According to ωB97M-V/SMD//B3LYP-D4 with no outer waters, [Sb(C6H4O7)(H2O)2]− in water (roughly square pyramidal, singlet, ligand bound by 1 alcohol O and 2 carboxyl O; ligand, in any protonation state: citrate) has a Wiberg bond order from Sb to the ligand's alcohol O of 0.65, a lowest Sb–O(carboxyl) Wiberg bond index of 0.43, a maximum Sb–O(carboxyl) Wiberg bond index (WBI) of 0.48, a lowest Sb–H2O bond order (Wiberg) of 0.21 and a largest Wiberg index between antimony and any aqua ligand of 0.25.